Calculated properties

Compound & Space group & System & Theory & Result \\
\hline
LaBiO3 & P21/c & - & DFT (r2SCAN) & ΔH$_f$ -2.41 eV/atom \\
LiAg$_4$Cu & Amm2, #38 & - & DFT (r2SCAN) & mean separation ⟨d⟩ between lithium and its 12 closest neighbors 2.838 Å \\
Cd$_8$S$_2$Se$_5$Te & Cm, #8 & - & N12 & calculated widest DOS gap near the Fermi level E$_F$ 0.316 eV; calculated E$_{gap}$ (HOMO-LUMO) 0.316 eV \\
CuAu11Si2 & Cm & far pair & DFT (r2SCAN) & density of states within about 0.4 eV of the Fermi energy 0.301 states/eV per atom; defect–defect interaction energy (negative if attractive) 0.057 eV \\